Compound  Case  Method  Remark  Areal density of contacts from the film's Hf to the electrode's Ru [per nm²]  Shortest length of contacts from the film's Hf to the electrode's Ru [Å]  Mean length of contacts from the film's Hf to the electrode's Ru [Å]  Areal density of contacts from the film's Zr to the electrode's Ru [per nm²]  Shortest length of contacts from the film's Zr to the electrode's Ru [Å]  Mean length of contacts from the film's Zr to the electrode's Ru [Å]
orthorhombic (Pca2_1) Hf₀.₅Zr₀.₅O₂(001) ferroelectric capacitor with O-terminated RuO₂(100) electrodes at zero bias  8 cation planes thick, ordered alloy, rutile RuO2 strained to fit the film, abrupt single-domain model, polarization counted from cubic fluorite, with 1/2 O added for each outermost cation at its top interface, polarized away from the top interface, at the interface that the polarization points away from  r2SCAN+rVV10  not checked against measurements; the film became distorted at an interface; the film reconstructed here  7.6  3.08  3.58  7.6  3.21  3.49